r2SCAN+rVV10 predicts that wurtzite AlN alloyed with Ca and Zr at 16.7% and 16.7% of the cation sites, respectively ((0001) film at -2% biaxial strain, one quasi-random Al32Ca8Zr8N48 cell) has a mean basal-plane Born effective charge of N (⊥ c) of -2.76 e and a mean Z*∥(N), parallel to c of -2.85 e.
r2SCAN+rVV10 gives wurtzite-type Al0.75Sc0.25N containing Si at 6.25% of cation sites and charge-balancing cation vacancies at 2.08% of cation sites ((0001) film at +3% biaxial strain, one quasi-random Al32Sc12Si3N48 cell) a mean basal-plane Born effective charge of N (⊥ c) of -2.70 e and a mean Z*∥(N), parallel to c of -2.93 e.